* an O vacancy in amorphous In-Ga oxide (In:Ga = 1:2), 180-atom sample no. 5: DD-PBE0 (remark: a learned potential made the glass; not checked against measurements; the highest saddle's energy is only estimated) migration energy for long-range transport measured from the global-minimum site, charge state +2 1.27 eV